First-principles data

[r2SCAN] Ba₁₅YZr₄Ti₁₂O₄₈ in Cm, No. 8 (remark: the magnetic order is undecided): net magnetic moment μ = 0.01 Bohr magnetons per atom